Calculated properties

rev-vdW-DF2 run on Si2Cl6* → 2 SiCl3* on Ni/Si-terminated NiSi(111) (remark: this method missed its lab check; only an estimate, as no saddle converged) finished: activation energy from the adsorbed reactant = 0.71 eV, saddle-point energy with respect to the gaseous reactant = 0.17 eV
PBEsol ΔSCF on r2SCAN geometries run on IGZO [P2/m, no. 10], point defect Hg(Ga), Ga and Zn ordered in rows, charge -1, atom: Zn with 5 O at 1.99 to 2.12 Å, 3.2 Å from the defect (remark: such values missed their lab check, which had only other elements) finished: ΔEB(Zn 2p) relative to the perfect crystal = -0.53 eV
transition-state theory on r2SCAN+rVV10 run on bare Ru(0001), reaction [C7H5O]* + Ru(tmm)(CO)3 → [C7H5O]Ru(tmm)(CO)2* + CO (Ru(tmm)(CO)3 = tricarbonyl(trimethylenemethane)ruthenium) at a full inhibitor layer of benzaldehyde (bound by benzaldehyde → C7H5O* + ½ H2; 2.5 per nm²), 1.57 nm² cell, gas at 10 Pa (remark: not checked against measurements; an unconfirmed saddle; with estimated vibrations) finished: Arrhenius parameter Ea for the rate constant from the adsorbed state at 250 °C = 1.69 eV, log10 of the forward prefactor in s⁻¹ at 250 °C, with the adsorbed state as the initial state = 12.5, lg(k/s⁻¹) for the reaction starting from the adsorbed state, 250 °C = -3.8, base-10 logarithm of the reverse rate coefficient in s⁻¹ at 250 °C = 7.8, log10 of the reaction probability per surface collision at 250 °C = -15.2
r2SCAN on HSE06 geometries run on zinc-blende GaP [F-43m], O on P's site, charge 0, spin 1/2, about C3v symmetry, nucleus: P with 4 Ga at 2.36 Å, 5.95 Å from the atom with the most spin, mean of 3 alike (remark: the isotropic part lacks core polarization) finished: ³¹P Fermi contact hyperfine constant = 56.7 MHz, ³¹P anisotropic hyperfine coupling constant b (A∥ = a + 2b) = 5.28 MHz
r2SCAN+rVV10 run on wurtzite ZnO with 50% Mg on the cation sublattice, (0001) thin film, in-plane biaxial strain -2%, one Zn24Mg24O48 quasirandom supercell, homogeneous ferroelectric switching along the path through the planar h-BN-like configuration (remark: this method missed its lab check; real films switch at far lower fields) finished: intrinsic Ec from the steepest slope of the path (forward) = 32.8 MV/cm, Ec,int from the path's maximum slope, backward direction = 32.8 MV/cm
DFT-r2SCAN run on Si(100)-(2×1):H surface (initially one H per dimer atom) with HCl added at a coverage of 1.7 nm⁻², recoil ejection of SiH2 from the surface, center-of-mass impulse on SiH2 along the outward normal, with its Si atom 1.82 Å below the highest atom and 2 Si-Si bonds to the substrate, cell area 1.18 nm², T = 0 K (remark: on a coarse k-mesh that may miss the band edges) finished: calculated slab band gap before the recoil = 1.76 eV
transition-state theory on r2SCAN+rVV10 run on methylated amorphous SiO2 (a model of SiOCH), with 2.8 Si-CH3 and 1.4 OH per nm², dichlorodimethylsilane adsorbed, 1.45 nm² cell, gas at 10 Pa (remark: not checked against measurements; one patch of a glass that a learned potential made; the slab may have a lower form) finished: log10 of the equilibrium site occupancy (fraction of sites) by the intact molecule at 250 °C, neglecting reactions = -7.4
HSE06 on r2SCAN geometries run on amorphous indium gallium zinc oxide with an atomic ratio of In:Ga:Zn = 4:1:1, Ga atom (bonded to 4 O; to 5 O without the defect; 2.25 Å from the defect) at an O vacancy (charge +2; the missing O was bonded to 3 In and 1 Ga; nearest metals In at 2.2 Å, Ga at 2.2 Å, In at 2.4 Å, In at 2.7 Å and Zn at 3.0 Å) (remark: such values missed their lab check; a learned potential made the glass; includes a lasting rearrangement of the glass) finished: NQCC C_Q for Ga-71 = 30.0 MHz